hexagonal barium platinum hydride BaPt3H6 [P6/mmm]; DFT (r2SCAN); magnetic moment 0.00 μB/atom
Co4I3Br9 [R32]; r2SCAN+rVV10; magnetic moment 0.00 μB/atom
tetragonal Bi2GdO4I [P4/mmm]; DFT-PBE; magnetic moment 0.00 μB/atom
triclinic S2O3F2 [P-1]; r2SCAN+D4; magnetic moment 0.00 μB/atom
tetragonal HgRb2SiTe4 [I-42m]; hybrid DFT (HSE06); magnetic moment 0.00 μB/atom
CoMn3Se4 [I-42m]; r2SCAN+rVV10; magnetic moment 0.25 μB/atom
CoCrO4 [I41md]; DFT (r2SCAN); magnetic moment 0.17 μB/atom
orthorhombic CrAsO3 (chromic arsenite) [Pnma]; r2SCAN+rVV10; magnetic moment 0.00 μB/atom